DFT results

With LAK on r2SCAN geometries, we obtain for an O atom (bonded to 3 In and 1 Zn; 3.14 Å from the defect) at an O vacancy holding two H (charge +2; as one H on metal and a hydroxyl; the missing O was bonded to 1 In and 2 Ga; nearest metals Ga at 1.7 Å, In at 2.2 Å, Ga at 2.5 Å, Zn at 3.0 Å and Ga at 3.5 Å) in a-InGaZnO$_4$ at a low density of 5.53 g/cm³ (remark: such values missed their lab check; a learned potential made the glass) a ¹⁷O quadrupole coupling C_Q (eQV_zz/h) of 1.46 MHz.

Calculations on an O atom (bonded to 2 In and 2 Ga; 3.92 Å from the defect) at interstitial H (charge +1; as a hydroxyl; nearest metals In at 2.4 Å, Ga at 2.6 Å, In at 2.7 Å, In at 2.9 Å and Ga at 3.2 Å) in amorphous indium-gallium oxide (3:1 In:Ga) with LAK on r2SCAN geometries (remark: such values missed their lab check; a learned potential made the glass) yield a ¹⁷O quadrupole coupling C_Q (eQV_zz/h) of 2.92 MHz.

Calculations on an O atom (bonded to 1 In, 1 Ga and 2 Zn; 2.81 Å from the defect) at an O vacancy holding one H (charge -1; as H on metal; the missing O was bonded to 1 Ga and 2 Zn; nearest metals Zn at 1.6 Å, Ga at 1.6 Å, Zn at 2.2 Å, Zn at 2.6 Å and In at 3.3 Å) in a-In–Ga–Zn–O with cation ratio In:Ga:Zn = 2:1:1 with r²SCAN (remark: such values missed their lab check; a learned potential made the glass; the structure isn't a minimum in HSE06; it may ionize in a larger cell; metals trap two of the electrons, and in HSE06 such forms are almost never as stable as charge +1) yield a ¹⁷O quadrupole coupling C_Q (eQV_zz/h) of 3.94 MHz and a quadrupolar asymmetry parameter η$_Q$ of 0.65.